* clean Si(001)-2×1, strained by −1.5% in its plane, neutral C atom on Si's site, 2.29 nm² cell: rev-vdW-DF2//r2SCAN+rVV10 (remark: r2SCAN+rVV10 missed its lab check) segregation energy from the ninth atomic layer to the top atomic layer (negative if favourable) -0.52 eV, segregation energy from the ninth atomic layer to the second atomic layer (negative if favourable) -0.29 eV, segregation energy from the ninth atomic layer to the third atomic layer (between the dimer rows) (negative if favourable) 0.32 eV, segregation energy from the ninth atomic layer to the third atomic layer (under a dimer row) (negative if favourable) -0.64 eV, segregation energy from the ninth atomic layer to the fourth atomic layer (between the dimer rows) (negative if favourable) 0.24 eV, segregation energy from the ninth atomic layer to the fourth atomic layer (under a dimer row) (negative if favourable) -0.59 eV
* H-terminated Si(001)-(2×1) under −3.0% in-plane strain, neutral P atom on Si's site, 2.22 nm² cell: r2SCAN+rVV10 (remark: this method missed its lab check) segregation energy from the ninth atomic layer to the top atomic layer (negative if favourable) 0.31 eV, segregation energy from the ninth atomic layer to the second atomic layer (negative if favourable) 0.00 eV, segregation energy from the ninth atomic layer to the third atomic layer (between the dimer rows) (negative if favourable) 0.28 eV, segregation energy from the ninth atomic layer to the third atomic layer (under a dimer row) (negative if favourable) -0.10 eV, segregation energy from the ninth atomic layer to the fourth atomic layer (between the dimer rows) (negative if favourable) 0.17 eV, segregation energy from the ninth atomic layer to the fourth atomic layer (under a dimer row) (negative if favourable) -0.08 eV
* Cl-terminated Si(001)-(2×1), neutral N atom on Si's site, 2.36 nm² cell: rev-vdW-DF2//r2SCAN+rVV10 (remark: r2SCAN+rVV10 missed its lab check; includes a rearrangement of the surface; the dopant has lost some of that site's bonds) segregation energy from the ninth atomic layer to the top atomic layer (negative if favourable) -0.75 eV, segregation energy from the ninth atomic layer to the second atomic layer (negative if favourable) -0.74 eV
* clean Si(001)-2×1 at an in-plane strain of −1.5%, neutral In atom on Si's site, 2.29 nm² cell: HSE06-D3(BJ)//r2SCAN+rVV10 (remark: r2SCAN+rVV10 missed its lab check; its electronic state is in doubt; may include the trapping of the dopant's carrier) segregation energy from the ninth atomic layer to the top atomic layer (negative if favourable) -1.66 eV, segregation energy from the ninth atomic layer to the second atomic layer (negative if favourable) -1.04 eV, segregation energy from the ninth atomic layer to the third atomic layer (between the dimer rows) (negative if favourable) -0.53 eV, segregation energy from the ninth atomic layer to the third atomic layer (under a dimer row) (negative if favourable) -0.96 eV, segregation energy from the ninth atomic layer to the fourth atomic layer (between the dimer rows) (negative if favourable) -0.38 eV, segregation energy from the ninth atomic layer to the sixth atomic layer (negative if favourable) -0.10 eV
* clean Si(001)-2×1 at an in-plane strain of −3.0%, neutral Sn atom on Si's site, 2.22 nm² cell: r2SCAN+rVV10 (remark: this method missed its lab check) segregation energy from the ninth atomic layer to the top atomic layer (negative if favourable) -1.16 eV, segregation energy from the ninth atomic layer to the second atomic layer (negative if favourable) -0.35 eV, segregation energy from the ninth atomic layer to the third atomic layer (between the dimer rows) (negative if favourable) -0.32 eV, segregation energy from the ninth atomic layer to the third atomic layer (under a dimer row) (negative if favourable) -0.24 eV, segregation energy from the ninth atomic layer to the fourth atomic layer (between the dimer rows) (negative if favourable) -0.25 eV, segregation energy from the ninth atomic layer to the fourth atomic layer (under a dimer row) (negative if favourable) 0.09 eV
* Br-covered Si(001)-2×1, neutral Ge atom on Si's site, 2.36 nm² cell: RPBE//r2SCAN+rVV10 (remark: r2SCAN+rVV10 missed its lab check) segregation energy from the ninth atomic layer to the top atomic layer (negative if favourable) 0.15 eV, segregation energy from the ninth atomic layer to the second atomic layer (negative if favourable) -0.02 eV, segregation energy from the ninth atomic layer to the third atomic layer (between the dimer rows) (negative if favourable) -0.03 eV, segregation energy from the ninth atomic layer to the third atomic layer (under a dimer row) (negative if favourable) 0.02 eV, segregation energy from the ninth atomic layer to the fourth atomic layer (between the dimer rows) (negative if favourable) -0.04 eV, segregation energy from the ninth atomic layer to the fourth atomic layer (under a dimer row) (negative if favourable) 0.04 eV
* Cl-terminated Si(001)-(2×1), neutral Bi atom on Si's site, 2.36 nm² cell: HSE06-D3(BJ)//r2SCAN+rVV10 (remark: r2SCAN+rVV10 missed its lab check; its electronic state is in doubt) segregation energy from the ninth atomic layer to the top atomic layer (negative if favourable) -0.07 eV, segregation energy from the ninth atomic layer to the second atomic layer (negative if favourable) -0.21 eV, segregation energy from the ninth atomic layer to the third atomic layer (between the dimer rows) (negative if favourable) -0.15 eV, segregation energy from the ninth atomic layer to the third atomic layer (under a dimer row) (negative if favourable) 0.05 eV, segregation energy from the ninth atomic layer to the fourth atomic layer (between the dimer rows) (negative if favourable) -0.18 eV, segregation energy from the ninth atomic layer to the fourth atomic layer (under a dimer row) (negative if favourable) 0.11 eV
* Cl-covered Si(001)-2×1, neutral As atom on Si's site, 2.36 nm² cell: RPBE//r2SCAN+rVV10 (remark: r2SCAN+rVV10 missed its lab check) segregation energy from the ninth atomic layer to the top atomic layer (negative if favourable) 0.66 eV, segregation energy from the ninth atomic layer to the second atomic layer (negative if favourable) -0.03 eV, segregation energy from the ninth atomic layer to the third atomic layer (between the dimer rows) (negative if favourable) 0.09 eV, segregation energy from the ninth atomic layer to the third atomic layer (under a dimer row) (negative if favourable) 0.02 eV, segregation energy from the ninth atomic layer to the fourth atomic layer (between the dimer rows) (negative if favourable) 0.03 eV, segregation energy from the ninth atomic layer to the fourth atomic layer (under a dimer row) (negative if favourable) -0.02 eV